When an O atom (bonded to 2 In and 1 Zn at 1.88 to 2.09 Å) in melt-quenched amorphous InGaZnO4 (quench rate 3 K/ps) (no defects, quench #8) is calculated with HSE06 on r2SCAN geometries (remark: such values missed their lab check; a learned potential made the glass), the quadrupole coupling C_Q of ¹⁷O is 5.46 MHz.